First-principles data

orthorhombic Ca-Ag-Al compound CaAg3Al2 (space group Cmmm, orthorhombic) by vdW-DF2 => calculated band-gap energy 0.00 eV
trigonal iron gallium sulfide (Fe2Ga2S5) (space group P-3m1, trigonal), +2.4% uniaxial strain along [11-20] by DFT (LDA) (remark: not the ground state) => density of states N(E) averaged over approximately E_F ± 0.2 eV 0.917 states/eV per atom, spin polarization around the Fermi energy -66.03 %, max. atomic spin moment m_s 3.099 Bohr magnetons